Computed values

orthorhombic Sr₂YO₃ (Immm) by DFT (r2SCAN) (remark: with most of the surface rearranged) -> elongation of the equilibrium crystal habit 1.02, flatness of the Wulff polyhedron 1.06, area fraction of the dominant facet family in the Wulff shape 30 %, ⟨γ⟩_Wulff 0.437 J/m2, energy of formation of a 5 nm nanocrystal -2.907 eV atom⁻¹, ECS sphericity 0.95
tetragonal Nb₃Ge₂ (P4/mbm), interstitial boron (Bᵢ) by DFT (r2SCAN) -> B binding energy (one added atom) -0.42 eV, ΔV_rel(B_i) 6.3 Å³, Δμ_tot of the cell upon incorporation of a single B atom 0.00 Bohr magnetons
chalcopyrite TlCuS2 (I-42d) by r²SCAN+rVV10 -> elongation of the equilibrium crystal habit 1, flatness of the Wulff polyhedron 1.02, ⟨γ⟩_Wulff 0.56 J/m2, energy of formation of a 5 nm nanocrystal -0.221 eV atom⁻¹, ECS sphericity 0.98, relative area of the {001} form in the equilibrium morphology 3 %
monoclinic Ti₁₅PtSi₁₆ (Cm), isolated Pt impurity by DFT (r2SCAN) (remark: with the Pt on Si) -> dissolution energy of the dopant -0.20 eV, dopant solution enthalpy ΔH_sol at the solid solubility limit 1.41 eV, dopant relaxation volume 7.2 Å³, solute-vacancy binding energy 0.44 eV
rhombohedral Hf₂Ta₂C₃ (R3̄m) by DFT (r2SCAN) -> ⟨γ⟩_Wulff 2.17 J/m2, area fraction of the dominant facet family in the Wulff shape 93 %, flatness of the Wulff polyhedron 1, elongation of the equilibrium crystal habit 1.07, ECS sphericity 0.82, energy of formation of a 5 nm nanocrystal -0.658 eV atom⁻¹
MgSn2O3 (Pnma) by hybrid DFT (HSE06) -> calculated Eg^dir 2.03 eV
hexagonal LaNiP (P6₃/mmc), neutral nickel vacancy (V_Ni) by DFT (r2SCAN) -> vacancy-induced change in total magnetic moment 0.00 Bohr magnetons
trigonal ordered Ge₀.₅Si₀.₅O₂ (P3₁21), silicon self-interstitial (Siᵢ) by the study of a defect (r²SCAN, against HSE06's band edges) -> E_form (mid-gap Fermi level, growth conditions favoring the defect) 4.07 eV, ΔEf of the interstitial (EF at mid-gap, μ of the pure element) 0.46 eV
rhombohedral AlNbO₃ (R3̄) by r²SCAN+rVV10 -> heat of formation -2.88 eV atom⁻¹
tetragonal AgZn₂InS₄ (I4̄) by r²SCAN+rVV10 -> average volume per atom 21.6 Å³/atom
CuBC4N4 (P-43m) by r²SCAN+rVV10 -> density ρ 1.91 g cm⁻³, energy relative to competing phases 516 meV atom⁻¹, E_coh 5.82 eV atom⁻¹ [expt.: density 1.849 g/cm³ (from X-ray cell)]
hexagonal cobalt monoxide by r²SCAN+U -> K0 144 GPa [expt.: CoO (Fm-3m): bulk modulus 183.9 GPa (single crystal, 303 K, single-crystal elastic constants)]
cubic ordered InAs₀.₇₅P₀.₂₅ (P4̄3m), interstitial sodium (Naᵢ) by r²SCAN+rVV10 -> ΔV_rel(Na_i) 21.2 Å³, Δμ_tot of the cell upon incorporation of a single Na atom 0.00 Bohr magnetons
metacinnabar (mercuric sulfide) by r²SCAN+rVV10 -> density ρ 7.54 g cm⁻³, E_coh 2.09 eV atom⁻¹, DOS at EF 0.004 per eV per atom [expt.: density 7.7 g/cm³ (zincblende, 300 K), cohesive energy 95 kcal/mol (four-coordinate structure)]
MgZn2Se3 (Cc), Ag on Zn's site by r²SCAN, against HSE06's band edges -> acceptor level position above Ev 0.94 eV, depth of the deepest CTL from the closest band edge 0.94 eV
orthorhombic LiSrAs (102) surface (Pnma) by DFT (r2SCAN) -> surface energy σ 0.76 J/m2